Computed values

Q: What does DFT-r2SCAN give for Mg₃WN₃ (Cmcm)?
A: The energy width ΔE of the hyperbolic window is 0.75 eV and the mean interband ε″ (800–2500 nm) is 3.9.

Task: estimate the DFT-r2SCAN result for Ca₂Pt₂Zn₁₅ (R3̄m).
Answer: energy width ΔE of the hyperbolic window 0.00 eV and mean interband ε″ (800–2500 nm) 75

Task: estimate the DFT-r2SCAN result for Ba₂Pd₄BiAs₃ (P4̄m2).
Answer: energy width ΔE of the hyperbolic window 0.00 eV and mean interband ε″ (800–2500 nm) 32

Q: What does DFT-r2SCAN give for Ca₂MgZn₂ (C2/c)?
A: The energy width ΔE of the hyperbolic window is 0.00 eV and the mean interband ε″ (800–2500 nm) is 47.

Q: What does r²SCAN+rVV10 give for Ni₅AsSe₂ (I4/mmm)?
A: The energy width ΔE of the hyperbolic window is 0.00 eV and the mean interband ε″ (800–2500 nm) is 27.

Q: What does DFT-r2SCAN give for LaAg₄In₂ (I4/mmm)?
A: The energy width ΔE of the hyperbolic window is 0.00 eV and the mean interband ε″ (800–2500 nm) is 38.

Task: estimate the DFT-r2SCAN result for Ba2MgIn6 (P-3m1).
Answer: energy width ΔE of the hyperbolic window 0.00 eV and mean interband ε″ (800–2500 nm) 48

Q: What does DFT-r2SCAN give for Cu₂InGe (P2₁/m)?
A: The energy width ΔE of the hyperbolic window is 0.00 eV and the mean interband ε″ (800–2500 nm) is 43.